Calculated properties

We ran PBEsol on a MnGa3(1 0 0) slab (space group P42/mnm) (film 6.2 angstroms in thickness) (remark: doubtful) and found that its surface energy per unit area is 1.61 J/m^2.

When a Mg3IrAu2(1 1 0) slab (space group P4/mmm) (film 4.4 angstroms in thickness) is calculated with PET-OMat-S (machine-learned potential), the surface energy per unit area is 1.03 J/m^2.

We ran MS-PBEl on a MoCr(1 1 0) slab (space group Pm-3m) (film 6.3 angstroms in thickness) (remark: doubtful: it includes the strain energy of another functional's geometry) and found that its surface energy per unit area is 3.26 J/m^2.

We ran PBEsol on the (101) surface of Ta3B2 (space group P4/mbm) (4.3 Å film) and found that its surface energy per unit area is 3.89 J/m^2.

We ran PBEsol on a VB3(0 0 1) slab (space group C2/m) (film 11.0 angstroms in thickness) and found that its surface energy per unit area is 3.91 J/m^2.

We ran r²SCAN on the (001) surface of Ti5MnIr6 (space group P2/m) (6.6 Å film) (remark: not the ground state) and found that its surface energy per unit area is 2.16 J/m^2.

When an AlBP2(1 0 0) slab (space group Pmn21) (film 15.5 angstroms in thickness) is calculated with LDA (remark: doubtful: it includes the strain energy of another functional's geometry), the surface energy per unit area is 0.64 J/m^2.

When a Sc4ZrPd5(1 1 0) slab (space group P4/mmm) (film 9.1 angstroms in thickness) is calculated with r²SCAN, the surface energy per unit area is 1.26 J/m^2.